Calculated properties

Task: estimate the ωB97M-V/SMD//B3LYP-D4 result for the second intermediate in the aqueous cleavage of the Ge-Ge bond of Ge(OH)3-GeH3 (a cluster model of germanium) by water (helped by H3PO4) (3 further explicit waters, etchant at 1 mol/L, associative path; at this point: adduct).
Answer: Wiberg bond order (WBO) of the germanium–germanium bond to the leaving group 0.88, intrinsic atomic orbital partial charge on the central germanium atom 1.33 e and leaving-germanium IAO charge 0.21 e

Q: What does HSE06-D3(BJ)//r2SCAN+rVV10 give for the etch step (*Ge)(*GeH)2GeH + N2O(g) → (*GeH)2GeH-O-*Ge + N2(g) (N2O inserting O into the Ge-Ge back bond) on Ge(110) with a single hydrogen atom chemisorbed on each first-layer germanium atom (periodic slab with a lateral area of 1.36 nm²) (remark: its k-points omit Γ, so the gap may be too wide)?
A: The calculated E_gap (thin slab, incl. surface states, before reaction) is 2.47 eV, the vacuum-aligned HOMO level of the starting slab is -5.15 eV, the lowest unoccupied level of the slab relative to the vacuum level before reaction is -2.68 eV, the calculated thin-slab band gap including surface states at the transition state is 0.87 eV, the calculated HOMO–LUMO gap of the thin slab after the step (including surface states, any gaseous product removed) is 2.51 eV and the highest occupied energy level of the slab relative to vacuum after the reaction step and removal of any gaseous product is -5.16 eV.

Task: estimate the RPBE//rev-vdW-DF2 result for the reaction Rh(CH2CHCHCH2)(Cp)* → Rh(CH2CHCHCH)(Cp)* + H* on Rh(111) precovered with 7.6 CO per nm² (1.57 nm² cell) (remark: only an estimate, as no saddle converged; it binds differently on the clean surface).
Answer: ΔEa,app (covered − clean), with gas-phase reference states 1.78 eV

Q: What does DFT (r2SCAN) give for substitutional Pb on the Ti site (Pb_Ti) in cubic TiSrO3 (remark: this charge state isn't settled)?
A: The nearest-neighbour Pb–O distance, charge state +1 is 2.08 Å and the displacement of Pb from the lattice site in charge state +1 is 0.01 Å.

Task: estimate the RPBE result for one Mn atom adsorbed on the Cu(100) slab with an applied equibiaxial tensile strain of 1.5% (remark: the same calculation in r2SCAN+rVV10 missed its lab check on metal adatoms).
Answer: energy of adsorption from the free atom (negative for stable adsorption) -2.182 eV

Task: estimate the ωB97M-V/SMD//B3LYP-D4 with no outer waters result for the aqueous species CoBr(H2O)5²⁺ (octahedral structure, 2S + 1 = 1) (remark: a species may have a lower form).
Answer: highest occupied molecular orbital (HOMO) energy -10.354 eV, E(LUMO) (may correspond to a diffuse state) -1.760 eV, implicit-solvent free energy of solvation -977.2 kJ/mol and molecular dipole moment referenced to the center of mass 12.94 D

Task: estimate the binary-encounter-Bethe (BEB) theory on Hartree-Fock orbitals with an ωB97M-V threshold result for gaseous Ni(CO)3(py) (name: tricarbonyl(pyridine)nickel) (remark: not checked against measurements; its ionization threshold is unsure).
Answer: σ_ion (total, electron impact, 8 eV) 0.228 Å², σ_ion (total, electron impact, 10 eV) 0.728 Å², σ_ion (total, electron impact, 12 eV) 1.50 Å² and σ_ion (total, electron impact, 15 eV) 2.85 Å²

Q: What does HSE06 on r2SCAN geometries give for a Zn atom (bonded to 4 O; 3.92 Å from the defect) at an O vacancy (charge +2; the missing O was bonded to 1 In, 1 Ga and 1 Zn; nearest metals Zn at 2.5 Å, In at 2.8 Å, Ga at 2.9 Å, Ga at 3.2 Å and Zn at 3.3 Å) in amorphous InGaZnO_x (In/Ga/Zn molar ratio 1/2/1) (remark: such values missed their lab check; a learned potential made the glass; the sign means little, as η is near 1)?
A: The QCC C_Q for Zn-67 is -19.6 MHz.

Q: What does r2SCAN+rVV10 give for one Co atom on suspended single-layer 1H-MoSe2 with two adjacent Se2 double vacancies, each an empty column (remark: this method missed its lab check; the path didn't fully converge)?
A: The ETS − E_free atom for penetration through the sheet is -3.37 eV, the energy relative to bulk Co at the transition state for passing through is 1.53 eV and the energy at the through-sheet saddle point with respect to an adatom on the defect-free sheet is -1.36 eV.

Task: estimate the optB88-vdW on rev-vdW-DF2 geometries result for an ordered monolayer of the aminosilane C15H35NSi (O-H* + R-SiMe2(NMe2) → O-SiMe2R* + HNMe2, R = undecyl) on hexagonal 4H-SiC(0001) with one OH per top-layer Si (surface density 2.44 molecules per nm², 1 in each cell) (remark: this kind of calculation missed its lab check; on the hexagonally stacked one of this polytype's two terraces; such changes were mostly too negative; the uncoated slab has two close forms, which differ in work function).
Answer: surface-dipole contribution to the work function change on coating (vacuum-level step, no band bending) -0.23 eV

Task: estimate the ωB97M-V/C-PCM//B3LYP-D4 result for the aqueous Al(OH)2(H2O)-NHAl(OH)2(H2O) + HF + H3O⁺ reaction (Al–N cleavage, AlN cluster model) (explicit solvation by 3 extra waters, 1 molar etchant in preassociated form, bond from metal to entering group formed first) (remark: this method missed its lab check; includes the metal's uptake of water; the metal may hold too few waters; forms with a further bridge, which can be much lower, were left out).
Answer: ΔG‡(TS1) vs. separated reactants (Al–F formation, 25 °C) -58.3 kJ/mol and ΔGPC relative to isolated reactants (T = 25 °C) -167.0 kJ/mol

Q: What does HSE06 on r2SCAN geometries give for an In atom (bonded to 5 O; to 6 O without the defect; 3.23 Å from the defect) at an O vacancy holding two H (charge 0; as two H on metals; the missing O was bonded to 2 Ga; nearest metals Ga at 1.7 Å, Ga at 1.9 Å, Ga at 2.6 Å, In at 3.4 Å and In at 3.5 Å) in a-InGaO (In:Ga = 1:2) (remark: such values missed their lab check, which had only other elements; a learned potential made the glass; includes a lasting rearrangement of the glass)?
A: The nuclear quadrupole interaction constant C_Q(¹¹⁵In) is 291 MHz.

Task: estimate the r2SCAN+rVV10 result for the Ag(100) surface carrying 24.1 adsorbed fluorine atoms per nm², with no termination before adsorption (lateral cell area of 1.33 nm²) (remark: a rebuilt layer, which a real surface needn't reach; from a provisional projection).
Answer: mean ICOHP in the starting surface of the silver–silver back bonds that remain intact, surface Ag subsequently bonded to 4 added F -0.60 eV and average back-bond ICOHP to Ag after surface modification (unbroken bonds, surface Ag with 4 added F) -0.50 eV

Q: What does PBEsol ΔSCF on r2SCAN+rVV10 geometries give for a surface Si atom (bonded to H and 3 Si; 1.3 Å below the adsorbate-free surface's top heavy atom) beside reacted acetylacetone (enol) (split into C5H7O2 (on Si) and H (on Si)) on Si(111)-2×2 with adatoms plus rest atoms, clean (areal coverage of 0.65 per square nanometer) (remark: the real surface's full reconstruction is left out; other products may be lower)?
A: The EB(Si 2p3/2) (adsorbate-free surface E_vac = 0, calibrated to one experimental line) is 104.20 eV and the EB(Si 2p3/2) − EB(substrate Si 2p3/2) is -0.03 eV.

Q: What does rev-vdW-DF2 give for the band of the umbrella of CH3 bonded to C (one mode per cell) at the reacting site after the step (O)2Hf(NEtMe)2* + H2O → (O)2Hf(NEtMe)(OH)* + HNEtMe (earlier: Hf(NEtMe)4 binds at O-H and loses NEtMe as HNEtMe, then the grafted group loses NEtMe as HNEtMe to another O-H) on amorphous SiO2 surface with 4.1 OH groups per nm² (lateral cell size 1.5 nm²) (remark: not checked against measurements; one small patch, and a learned potential made the glass; the product may have lower forms)?
A: The IIR per cell (E ⊥ surface) is 5.5 km/mol.

Q: What does HSE06 on r2SCAN+rVV10 geometries give for polar orthorhombic (Pca21) ZrO2 with Y on 12.5% of the cation sites and W on 6.25% of the cation sites (fully relaxed, one Zr26Y4W2O64 SQS, uniform switching through the tetragonal P4_2/nmc structure) (remark: the tetragonal structure is distorted)?
A: The calculated band gap (at the transition state) is 3.97 eV.

Q: What does DFT (r2SCAN) give for an O atom (bonded to 1 In, 2 Ga and 1 Zn; 3.26 Å from the defect) at an O vacancy (charge +2; the missing O was bonded to 2 In, 1 Ga and 1 Zn; nearest metals In at 2.4 Å, In at 2.5 Å, Ga at 2.6 Å, Zn at 2.9 Å and Zn at 3.0 Å) in amorphous In-Ga-Zn oxide (In:Ga:Zn = 3:2:1) (remark: such values missed their lab check; a learned potential made the glass)?
A: The nuclear quadrupole coupling constant C_Q of ¹⁷O is 2.13 MHz and the EFG tensor asymmetry is 0.66.

Q: What does DFT (r2SCAN) give for C-doped BAs (F-43m, 6.25% of As sites substituted, 2.3×10²¹ cm⁻³) (periodic charge-neutral doping, pristine r2SCAN lattice constants, SOC not included) (remark: not checked against measurements)?
A: The calculated band gap Eg of the undoped host is 1.368 eV.

Task: estimate the r2SCAN with HSE06 band edges result for a K interstitial (K_i) in FeSi-type RuSi (P2_13) (remark: an unsure finite-size correction; the carriers may be the host's own; a lower state may be missing; the guest may have taken a host atom's site; this method missed its lab check on levels).
Answer: E_ZPL (hole capture, initial charge 0) 0.41 eV

Task: estimate the r2SCAN+rVV10 result for an N atom (bonded to 2 C and Si, and to Hf of the surface; one of 2 alike) of intact adsorbed SiH2(NEt2)2 on hydroxylated monoclinic HfO2(-111), with 2.3 terminal OH and 2.3 bridging OH per nm² (coverage 0.57 per nm²).
Answer: interatomic distance between bonded N and C atoms 1.49 Å, interatomic distance between bonded N and Si atoms 1.93 Å, distance from adsorbate N to the bonded surface Hf atom 2.42 Å and height relative to the topmost heavy atom of the surface before adsorption 0.7 Å

Task: estimate the optB88-vdW//rev-vdW-DF2 result for the reaction HCN* → CN* + H* on Al-terminated NiAl(100) (remark: not checked against measurements).
Answer: ΔEr (each adsorbed species calculated separately) 0.18 eV

Q: What does RPBE//rev-vdW-DF2 give for the reaction Ni(CH2CHCH)* → Ni* + CH2CHCH* on Al-terminated Ni2Al3(10-11) (remark: this method puts whole depositions too far uphill)?
A: The ΔEr (each adsorbed species calculated separately) is 0.14 eV.

Task: estimate the optB88-vdW//rev-vdW-DF2 result for the reaction Co(tmeda)Cl2* → Co(CH3N(CH2)CH2CH2N(CH3)CH3)Cl2* + H* on Si-terminated CoSi2(111) precovered with 8.1 H per nm² (1.49 nm² cell, tmeda: tetramethylethylenediamine) (remark: the same calculation in rev-vdW-DF2 missed its lab check on clean surfaces' barriers; an adsorbed state may be short-lived; it may split as it lands; the layer has a lower arrangement that the search missed; the barrier may be far too high, as the path may not begin at the reactant's lowest pose).
Answer: energy barrier for the surface reaction from the adsorbed initial state 2.42 eV

Q: What does CCSD(T) with measured sublimation enthalpies and rev-vdW-DF2's formation energy of the solid give for the reaction of TiF4(g) with 6 SiH3Cl(g) to give TiSi2(s), SiF4(g), 3 SiH2Cl2(g) and 6 H2(g)?
A: The reaction enthalpy at 298 K is -2.92 eV.

Task: estimate the rev-vdW-DF2 result for Y on Mo's site beside a vacancy of Te in free-standing monolayer 2H-MoTe2 (remark: its spin or shape changed in this method; such values missed their lab check).
Answer: charge-state transition level (-1/-2) referenced to the VBM 1.17 eV, charge-state transition level (-1/-2) under the CBM -0.06 eV and absolute (-1/-2) transition level (vacuum level = 0) -3.91 eV

Q: What does r2SCAN ΔSCF on r2SCAN+rVV10 geometries give for a Hf atom (in C12H33HfN4, which has no bond to the surface; bonded to 4 N) of reacted Hf(NEtMe)4 (turned into C12H33HfN4 (with H from the slab, with no bond to the surface)) on H-covered Ru(0001) (θ = 1 ML, fcc sites) (areal coverage of 0.63 per square nanometer) (remark: not checked against measurements; other products may be lower; a charge-transfer final state, so the main line may lie higher; less sure for a transition metal in a compound)?
A: The core-level Hf 4f7/2 binding-energy shift (relative to Hf bonded to 4 N in gaseous Hf(NEtMe)4, after adding the adsorbate-free surface's work function) is 1.11 eV and the final-state (screening) part of the Hf 4f7/2 shift (relative to Hf bonded to 4 N in gaseous Hf(NEtMe)4, after adding the adsorbate-free surface's work function) is -1.47 eV.

Task: estimate the DFT (PBEsol) result for a superlattice of alternating (110) layers of perovskite BaTiO3 and BaSnO3 (2 and 2 cation planes in turn, stress-free, space group Pma2, pseudocubic axes a ≤ b) (remark: the same calculation in r2SCAN+rVV10 missed its lab check; the cell is polar, so this may be a frozen ferroelectric's response).
Answer: soft-mode frequency ωs in the a direction 76 cm⁻¹, wavenumber of the soft transverse optical phonon polarised along b 76 cm⁻¹, soft TO mode frequency for E ∥ c 132 cm⁻¹, relative contribution of the soft mode to the lattice dielectric constant along a 0.15, relative weight of the soft mode in the phonon part of the permittivity (E ∥ b) 0.15 and proportion of the ionic dielectric response along c arising from the soft phonon 0.27

Q: What does RPBE//rev-vdW-DF2 give for the reaction CH3C* → CH2C* + H* on Al-terminated D023-ZrAl3(110)?
A: The energy barrier for the surface reaction from the adsorbed initial state is 0.79 eV.

Task: estimate the HSE06 + transition-state theory with a kT/h prefactor result for a Si dangling bond (backed by three Si, a centre of the Pb family) near the interface of SiO2 on Si0.75Ge0.25(110) strained to Si (0.9 Å into the Si0.75Ge0.25 from interface 1, total charge +1, reaction: Si-H → bare Si + H in a nearby bond) (remark: one path at one site in one model; this method missed its lab check).
Answer: log10 of the ZPE-corrected reverse rate constant in s⁻¹ at 125 °C 4.5 and log10 of the ZPE-corrected reverse rate constant in s⁻¹ at 400 °C 8.2

Task: estimate the HSE06 on r2SCAN geometries result for SiGe (F-43m) with Zn on 3.12% of the Si sites (7.3×10²⁰ cm⁻³) (ordered alloy, periodic array of neutral dopants, at the undoped r2SCAN lattice, no spin-orbit coupling) (remark: not checked against measurements).
Answer: number of delocalised holes introduced per dopant 2 and calculated band gap Eg of the undoped host 1.091 eV

Task: estimate the DFT (r2SCAN) result for an O atom (bonded to 3 In and 1 Zn; 2.65 Å from the defect) at interstitial H (charge +1; as a hydroxyl; nearest metals In at 2.7 Å, Zn at 2.7 Å, Zn at 2.8 Å, In at 2.8 Å and In at 2.9 Å) in amorphous InGaZnO_x (In/Ga/Zn molar ratio 4/1/1) (remark: not checked against measurements; a learned potential made the glass; without the cell's charged background, about 0.2 eV higher per unit of positive charge; with the core hole its sign may differ).
Answer: O 1s binding energy shift without final-state effects, relative to the O average in the defect-free film 0.55 eV and O 1s BE shift (initial state only, same atom, defective minus pristine) 0.14 eV

Q: What does PW6B95-D3(BJ)//ωB97X-D3(BJ) give for the product complex of the gas-phase abstraction Rh(EtCp)(CO)2 + O → Rh(cyclo[C(CHCH3)CHCHCHCH])(CO)2 + OH (on the triplet surface) (remark: not checked against measurements)?
A: The H_rel (298 K, separated reactants as zero) is -136.9 kJ/mol.